Sc6PtTe2 in P-62m, hexagonal / HSE / calculated band gap 0.00 eV
La3AuN3 in P4/mmm, +2.25% uniaxial strain along [100], other dimensions held / r2SCAN+SOC / calculated band gap 0.00 eV